First-principles data

r2SCAN+rVV10 run on LaAc5P6 in C2/m finished: electron DOS effective mass = 0.53 m₀, CB effective density of states at 300 K = 9.6e+18 cm⁻³, energy offset of the second conduction band from the first = 0.67 eV, hole mass = 0.42 m₀, density of states effective mass of holes = 1.2 m₀, valence-band effective DOS at 300 K = 3.3e+19 cm⁻³
r2SCAN+U run on FeB4O7 in P21/m finished: electron DOS effective mass = 27 m₀, CB effective density of states at 300 K = 3.5e+21 cm⁻³, energy difference from the first conduction band to the next with the same spin = 0.02 eV, density of states effective mass of holes = 28 m₀, valence-band effective DOS at 300 K = 3.7e+21 cm⁻³, valence-band separation Ev1 − Ev2 within the VBM spin channel = 0.00 eV